Within HISS, a Si dangling bond (three C back bonds) near the interface of SiO2 with the polar faces of 4H-SiC (0.8 Å into the 4H-SiC from interface 1, the Si face, (0001), of 4H-SiC against SiO2, total charge +1, reaction: Si-H + H on an anion → bare Si + H2) (remark: one path at one site in one model; the H2 is bound to the site; the same calculation in HSE06 missed its lab check) is found to have an energy of the initial state relative to the neutral dangling bond alone, H2 in the gas and a hole at the valence edge of 4H-SiC of -2.40 eV, an energy of the transition state relative to the neutral dangling bond alone, H2 in the gas and a hole at the valence edge of 4H-SiC of -1.35 eV and an energy of the final state relative to the neutral dangling bond alone, H2 in the gas and a hole at the valence edge of 4H-SiC of -1.76 eV.